Calculated properties

- TlIO3 (Pnma): r2SCAN+rVV10 calculated density 7.06 g cm⁻³, energy relative to the most stable decomposition products -2 meV/atom, cohesive energy 3.07 eV/atom [experiment: TlIO3 (perovskite type): density 6.865 g/cm³ (X-ray cell volume)]
- K$_{3}$TbSe$_{3}$ (R3m): DFT-PBE calculated density 3.46 g cm⁻³
- LaPtBr (P2$_{1}$/c): DFT-PBE calculated density 8.24 g cm⁻³, energy relative to the most stable decomposition products 78 meV/atom, cohesive energy 5.15 eV/atom, total DOS at the Fermi energy 0.33 per eV per atom
- Cs$_{3}$Gd$_{2}$Cl$_{9}$ (P$\bar{3}$m1): r2SCAN+rVV10 calculated density 3.81 g cm⁻³, energy relative to the most stable decomposition products 17 meV/atom, cohesive energy 4.20 eV/atom
- Nb3Mn3Ge2Sb (P-62m): DFT-PBE calculated density 8.25 g cm⁻³, energy relative to the most stable decomposition products 92 meV/atom, cohesive energy 4.99 eV/atom, total DOS at the Fermi energy 0.59 per eV per atom
- Zr$_{3}$Co$_{3}$Ga$_{3}$H$_{2}$ (P$\bar{6}$2m): DFT (r2SCAN) calculated density 7.68 g cm⁻³, energy relative to the most stable decomposition products -2 meV/atom, cohesive energy 4.56 eV/atom, total DOS at the Fermi energy 0.38 per eV per atom
- Na$_{2}$BaSb$_{2}$ (I4/mmm): r2SCAN+rVV10 calculated density 4.38 g cm⁻³, energy relative to the most stable decomposition products 20 meV/atom, cohesive energy 2.82 eV/atom, total DOS at the Fermi energy 0.04 per eV per atom
- RhPtAl$_{2}$ (P4/mmm): DFT (r2SCAN) calculated density 10.59 g cm⁻³, cohesive energy 5.66 eV/atom, total DOS at the Fermi energy 0.236 per eV per atom